DFT results

At the r2SCAN level, the neutral Mo vacancy in MoGdO4F [P21/c, no. 14] (Mo-rich) shows a formation energy of 11.94 eV.
At the r2SCAN level, the neutral O vacancy in ScMoO4 (scandium molybdenum oxide) [P-1, no. 2] (O-rich) shows a formation energy of 5.03 eV.
At the HSE06 level, a neutral O vacancy in BaGeTeO6 [P-6c2] (O-rich) shows a formation energy of 2.80 eV.
At the r2SCAN level, a neutral Ir vacancy in AgIrS2 [P21/m] (Ir-rich) shows a formation energy of 3.01 eV.
At the r2SCAN level, a neutral Ni vacancy in ZrNiIr [Imma] (Ni-rich) shows a formation energy of 2.02 eV.
According to r2SCAN+rVV10, the neutral S vacancy in IrS4 (iridium sulfide) [P21/m, no. 11] (S-rich) has a formation energy of -0.51 eV.
According to r2SCAN, a neutral Zn vacancy in LiNbO3-type ZnTiO3 [R3c] (Zn-rich) has a formation energy of 5.88 eV.
According to r2SCAN, the neutral Ba vacancy in intermetallic BaPd2In [Pmmn, no. 59] (Ba-rich) has a formation energy of 3.44 eV.
At the r2SCANh level, a neutral N vacancy in orthorhombic ZnGeN2 [Pna21] (N-rich) shows a formation energy of 3.35 eV.
According to r2SCAN+rVV10, the neutral Te vacancy in ZnBeTe2 (zinc beryllium telluride) [P-4m2, no. 115] (Te-rich) has a formation energy of 3.39 eV.
According to r2SCAN, the neutral N vacancy in Sc2ZnN (scandium zinc nitride) [P4/nmm, no. 129] (N-rich) has a formation energy of 4.46 eV.
According to r2SCAN+rVV10, the neutral Se vacancy in orthorhombic ZnCu2SiSe4 (Se-rich) has a formation energy of 2.67 eV.
At the r2SCAN level, the neutral N vacancy in Ti6N5 (titanium nitride) [C2/m, no. 12] (N-rich) shows a formation energy of 3.21 eV.
At the r2SCAN+rVV10 level, a neutral Cd vacancy in Cd2Si2AsP3 [C2] (Cd-rich) shows a formation energy of 2.87 eV.
According to r2SCAN+rVV10, the neutral Al vacancy in rhombohedral Al4C3 (Al-rich) has a formation energy of 4.20 eV.
At the r2SCAN+rVV10 level, the neutral Sr vacancy in intermetallic Sr2PdCu [P21/m, no. 11] (Sr-rich) shows a formation energy of 2.21 eV.
According to r2SCAN, the neutral Mg vacancy in intermetallic YMgAu [P-62m, no. 189] (Mg-rich) has a formation energy of 1.57 eV.
According to r2SCAN, a neutral O vacancy in MnV2O4 [I41/amd] (O-rich) has a formation energy of 5.46 eV.
At the r2SCAN level, a neutral N vacancy in Sc4TiN5 [C2/m] (N-rich) shows a formation energy of 3.97 eV.
At the r2SCAN level, the neutral Bi vacancy in LiBiMgO4 (lithium bismuth magnesium oxide) [Imma, no. 74] (Bi-rich) shows a formation energy of 6.95 eV.
According to r2SCAN, the neutral O vacancy in Sr2AlWO6 (strontium aluminum tungsten oxide) [Fm-3m, no. 225] (O-rich) has a formation energy of 6.24 eV.
According to r2SCAN, a neutral Br vacancy in Ba2AsBr [R-3m] (Br-rich) has a formation energy of 4.30 eV.
At the r2SCAN level, a neutral N vacancy in Ti3SiN [Cmcm] (N-rich) shows a formation energy of 4.70 eV.
At the r2SCAN level, a neutral O vacancy in ZrSnO4 [P2/c] (O-rich) shows a formation energy of 4.62 eV.
At the r2SCAN level, the neutral N vacancy in LiSrN (lithium strontium nitride) [P42/mmc, no. 131] (N-rich) shows a formation energy of 2.05 eV.
According to r2SCAN+rVV10, the neutral Se vacancy in SnZnCu2Te2Se2 [C2, no. 5] (Se-rich) has a formation energy of 2.18 eV.
According to r2SCAN, a neutral O vacancy in Ag6SiO4(SO4) [I41/amd] (O-rich) has a formation energy of 2.59 eV.
At the r2SCAN level, the neutral Ba vacancy in Ba2In2O5 (barium indium oxide) [Ima2, no. 46] (Ba-rich) shows a formation energy of 8.14 eV.
According to r2SCANh, a neutral Te vacancy in In2GeTe [I-42d] (Te-rich) has a formation energy of 3.02 eV.
At the PBEsol level, the neutral N vacancy in osbornite (TiN) (N-rich) shows a formation energy of 2.80 eV.
According to r2SCAN, a neutral N vacancy in HfTi2N2 [Immm] (N-rich) has a formation energy of 4.44 eV.
At the r2SCAN level, the neutral O vacancy in SrRhO3 (strontium rhodium oxide) [Pnma, no. 62] (O-rich) shows a formation energy of 2.63 eV.